Calculated properties

- B24 La1 Sr3 [No. 65]: r²SCAN CIELAB lightness 58, a* value -4, CIE 1976 b* coordinate -6, CIELAB chroma 7
- Ni8Si2B [C2/m]: r²SCAN CIELAB lightness 77, a* value 3, CIE 1976 b* coordinate 4, CIELAB chroma 5
- Ti3NbNi12 [P4/mmm]: r²SCAN CIELAB lightness 84, a* value 2, CIE 1976 b* coordinate -3, CIELAB chroma 4
- Mo1 Zn5 [No. 65]: r²SCAN CIELAB lightness 75, a* value 0.00, CIE 1976 b* coordinate 3, CIELAB chroma 3